Computed values

At the PW91 level, the (11-20) surface plane of CaIn2P2 (P63/mmc) (8.0 Å thick) shows an electron affinity of 3.60 eV.
According to HSE06@PBE, the (100) surface plane of ordered Na0.5Li0.5GaTe2 (I-4) (16.9 Å thick) has an electron affinity of 3.54 eV.
According to LDA, the (100) surface of SiO2 (Pna21) (5.1 Å film) has an electron affinity of 3.19 eV. In the lab, SiO2 (phase not stated) shows an electron affinity of 0.9 eV.
According to PBEsol, the (001) surface of CoSbS (Pbca) (11.5 Å film) has an electron affinity of 4.64 eV.
At the PBE+D3 level, a nanosheet of BiBr3 (P-31m) (2-layer-thick film) shows an electron affinity of 4.39 eV.
According to LAK, the (111) surface of fluorite CdF2 (Fm-3m) (19.0 Å film) has an electron affinity of 5.09 eV. In the lab, CdF2 (fluorite, Fm-3m) shows an electron affinity of 4 eV (single crystal, photoemission yield).
At the vdW-DF-C09 level, the (100) surface of Cs2S3 (Cmc21) (11.7 Å film) shows an electron affinity of 2.35 eV.
According to PBEsol, the (11-20) surface plane of HgZnBiBr (P3m1) (7.0 Å thick) has an electron affinity of 4.09 eV.
At the HSE06@PBE level, the (0001) surface plane of GaAlO3 (R-3) (17.9 Å thick) shows an electron affinity of 2.57 eV.
According to PBEsol, the (11-20) surface plane of Al2NP (R3m) (6.9 Å thick) has an electron affinity of 3.95 eV.
At the vdW-DF-cx level, the (010) surface of TaVO5 (P21/m) (7.4 Å film) shows an electron affinity of 4.77 eV.
At the r2SCAN+rVV10 level, a nanosheet of GeBi2Te4 (R3m) (2-layer-thick film) (remark: doubtful) shows an electron affinity of 4.22 eV.
At the HSE06@PBE level, a nanosheet of ordered Sn0.5Ge0.5Se (Pmc21) (1 layer thick) (remark: doubtful) shows an electron affinity of 3.46 eV.
According to PBEsol, a nanosheet of ordered CrI0.5Br2.5 (remark: doubtful) has an electron affinity of 4.63 eV.
At the PBE0@PBE level, a nanosheet of ordered W0.5Mo0.5Te2 (Cm) (2-layer-thick film) (remark: doubtful) shows an electron affinity of 3.18 eV.
At the LDA level, the (001) surface plane of clausthalite (PbSe) (9.3 Å thick) shows an electron affinity of 4.00 eV. Experiment gives PbSe (Fm-3m) an electron affinity of 4.2 eV.
According to HSEsol, the (11-20) surface plane of Cd2HgS2Te (P3m1) (4.3 Å thick) has an electron affinity of 3.66 eV.
According to HSE06@PBE, the (010) surface plane of ordered GaAs0.8Sb0.2 (Cm) (4.1 Å thick) has an electron affinity of 3.44 eV.
According to r2SCAN, the (101) surface plane of ThCr2Si2-type BaRu2As2 (4.0 Å thick) has an electron affinity of 4.15 eV.
At the HSE06@PBE level, the (0001) surface plane of epsilon-In2S3 (6.0 Å thick) shows an electron affinity of 4.42 eV.
According to PBEsol, the (100) surface plane of ordered In0.5Al0.5N (Pna21) (14.3 Å thick) has an electron affinity of 4.35 eV.
At the PW91 level, the (100) surface plane of cassiterite (SnO2) (12.0 Å thick) shows an electron affinity of 6.87 eV. When SnO2 (P42/mnm) is measured, the electron affinity is 4.8 eV.
At the PBE level, the (11-20) surface plane of ordered AlP0.5As0.5 (R3m) (11.9 Å thick) shows an electron affinity of 4.36 eV.
At the HSE06@PBE level, the (110) surface plane of ZB GaAs (22.4 Å thick) shows an electron affinity of 4.12 eV. In experiments on it, the electron affinity is 4.07 eV (single crystal, (110) face, photoelectric threshold minus gap).